Calculated properties

- ordered Ba0.5Sr0.5Mg0.5Zn0.5 (space group P4mm): DFT-r2SCAN n(Ba 5p) per atom summed over filled states 6.0, normalized first moment of the occupied Ba 5p projected density of states about E_F -14.16 eV, n(Zn 3d) per atom summed over filled states 10, normalized first moment of the occupied Zn 3d projected density of states about E_F -7.19 eV
- Cs2PbBr3F (space group Immm): r²SCAN+rVV10 shifted to the HSE06 gap absorption threshold for vertical transitions at α = 1 μm⁻¹ 3.26 eV, calculated excess of the optical onset over the energy gap 0.00 eV, absorption threshold for vertical transitions at α = 10 μm⁻¹ 3.95 eV, linear absorption coefficient (direct transitions, 589 nm) 0.00 per μm, theoretical maximum power conversion efficiency of a 0.5 μm thick solar cell from direct absorption 2.5 %